## orthorhombic zirconium digermanide in No. 70
DFT-r2SCAN results
shear modulus: 87 GPa
Young's modulus: 210 GPa

## monoclinic Fe₂AlO₄ in No. 15
r2SCAN+U results
shear modulus: 74 GPa
Young's modulus: 196 GPa

## cubic Lu₃GaO₆ in No. 206
r2SCAN+U results
shear modulus: 68.2 GPa
Young's modulus: 180 GPa

## hexagonal Nb₃Mn₃ZnGeSi in No. 174
DFT-r2SCAN results
shear modulus: 90 GPa
Young's modulus: 225 GPa

## BaCdInBi2 in P63/mmc
r2SCAN+rVV10 results
shear modulus: 17 GPa
Young's modulus: 43 GPa

## orthorhombic CoRh₂ in No. 62
DFT-r2SCAN results
shear modulus: 101 GPa
Young's modulus: 264 GPa

## hexagonal Cs₃AgO in No. 194
DFT-r2SCAN results
shear modulus: 4 GPa
Young's modulus: 10 GPa

## monoclinic TiMo₃B₈ in No. 11
DFT-r2SCAN results
shear modulus: 227 GPa
Young's modulus: 544 GPa

## monoclinic LiLa₃HfTiO₉ in No. 14
DFT-r2SCAN results
shear modulus: 73 GPa
Young's modulus: 183 GPa

## cubic Nb₁₅Fe₁₆Sb₁₆ in No. 217
DFT-r2SCAN results
shear modulus: 80 GPa
Young's modulus: 207 GPa

## rhombohedral scandium aluminate in No. 148
DFT-r2SCAN results
shear modulus: 106 GPa
Young's modulus: 274 GPa
experimental value: ScAlO3 (perovskite, Pnma): shear modulus = 140 GPa (isotropic aggregate value)

## rhombohedral Hf₃GeC₂ in No. 166
DFT-r2SCAN results
shear modulus: 129 GPa
Young's modulus: 314 GPa

## triclinic Al₃TiO₅N in No. 1
DFT-r2SCAN results
shear modulus: 134 GPa
Young's modulus: 339 GPa

## tetragonal Ir₂FeGa in No. 124
DFT-r2SCAN results
shear modulus: 81 GPa
Young's modulus: 220 GPa

## monoclinic strontium iron tungstate
r2SCAN+U results
shear modulus: 53 GPa
Young's modulus: 140 GPa

## Pd4H3 in Pm-3m
DFT (LDA) results
shear modulus: 54 GPa
Young's modulus: 150 GPa

## cubic CoBe₄Ga in No. 216
DFT-r2SCAN results
shear modulus: 152 GPa
Young's modulus: 347 GPa

## tetragonal Cs₄(OH)I₃ in No. 99
DFT-r2SCAN results
shear modulus: 7 GPa
Young's modulus: 17 GPa

## orthorhombic Ti₂Te₃ in No. 60
r2SCAN+rVV10 results
shear modulus: 34 GPa
Young's modulus: 86 GPa

## Mn6Sn in C2/m
DFT-r2SCAN results
shear modulus: 39 GPa
Young's modulus: 101 GPa

## monoclinic KNa₂AcBi₂Se₆ in No. 12
r2SCAN+rVV10 results
shear modulus: 21 GPa
Young's modulus: 53 GPa

## Zr3Mo3B2CN3 in Amm2
DFT-r2SCAN results
shear modulus: 171 GPa
Young's modulus: 428 GPa

## rhombohedral ZnBe₅N₄ in No. 160
DFT-r2SCAN results
shear modulus: 134 GPa
Young's modulus: 332 GPa

## cubic PaN₂ in No. 225
DFT-r2SCAN results
shear modulus: 79 GPa
Young's modulus: 212 GPa

## V6Rh7Bi7 in R3
DFT (LDA) results
shear modulus: 36 GPa
Young's modulus: 99 GPa

## cubic KBa₄B₃N₆ in No. 229
DFT-r2SCAN results
shear modulus: 31 GPa
Young's modulus: 80 GPa

## tetragonal ZnSi₃P₂ in No. 82
LAK results
shear modulus: 65 GPa
Young's modulus: 159 GPa

## NaBaAlWO6 in P42/mmc
DFT-r2SCAN results
shear modulus: 105 GPa
Young's modulus: 264 GPa

## ScTiN2 in P4/mmm
DFT-r2SCAN results
shear modulus: 193 GPa
Young's modulus: 461 GPa

## orthorhombic Sr₂IrO₅ in No. 33
DFT-r2SCAN results
shear modulus: 51 GPa
Young's modulus: 132 GPa

## hexagonal CuFe₃O₅ in No. 189
r2SCAN+U results
shear modulus: 19 GPa
Young's modulus: 53 GPa

## YPaIr in Pnma
DFT-r2SCAN results
shear modulus: 41 GPa
Young's modulus: 109 GPa